DFT results

crystal & symmetry & system & theory & remark & result & experiment \\
\hline
Mo$_5$Cu$_2$ & #12 & - & PET-OMat-S (machine-learned potential) & without LO-TO splitting & maximum zone-center phonon frequency (no LO-TO splitting) 236 cm^-1 & - \\
Ge$_4$SeTe$_3$ & #6 & at 4 GPa & r2SCAN & - & calculated E$_g$ 0.2 eV & - \\
magnesium tin nitride & #8 & - & PBEsol & - & G$_H$ 58.38 GPa; Young's modulus (Voigt–Reuss–Hill average) 151.8 GPa; Poisson's ratio (Hill) 0.300; polycrystalline longitudinal elastic wave velocity v$_l$ 6.348 km s⁻¹; transverse acoustic velocity v$_T$ in polycrystalline form 3.391 km s⁻¹ & - \\
In$_4$NP$_2$As & #121 & - & r2SCAN & - & V/N 23 Å^3/atom & - \\
GaAl$_4$P$_2$As$_3$ & #160 & - & PBEsol & - & electron effective mass m* 0.33 m0 & - \\
YbBiO$_4$ & #141 & lattice parameters set to YbVO$_4$ values & HSE06 & 4f levels left out & calculated E$_g$ 2.7 eV & - \\
SrPdFeAl$_5$ & #44 & - & vdW-DF2 & - & average DOS within approximately ±0.2 eV of the Fermi level 0.605 states/eV per atom; spin polarisation of the electronic states near the Fermi level -29.94 %; maximum site-projected spin moment 1.538 Bohr magnetons & - \\
C$_{14}$H$_{20}$AuF$_{12}$N$_2$O$_2$ & #13 & - & SevenNet-l3i5+D3(BJ) (machine-learned potential) & - & G$_H$ 4.55 GPa; Young's modulus (Voigt–Reuss–Hill average) 11.26 GPa; Poisson's ratio (Hill) 0.237 & - \\
ScSb3Se6 & R-3m & -1% biaxial strain in the (0001) plane & r2SCAN+rVV10 & - & V/N 26 Å^3/atom & - \\
zinc germanate & #122 & at 2.5 GPa & PBEsol & - & calculated smallest valence-to-conduction band gap at the same k-point 2.033 eV & Zn2GeO4 (R-3) at ambient pressure: band gap 4.68 eV \\
orthorhombic antiperovskite Sr$_3$SiO & - & (001) in-plane biaxial strain of +2.4% & MACE-MPA-0 (machine-learned potential) & - & strain energy E$_s$ 7.982 meV atom⁻¹; half-trace of the in-plane stress tensor (compression negative) 1.959 GPa & - \\
Fe$_7$Sn$_7$F$_{34}$ & #12 & lattice parameters set to Fe$_7$Pb$_7$F$_{34}$ values & PBEsol0 & doubtful: the cell isn't fully relaxed & magnetization M 0.7 μ_B/atom & - \\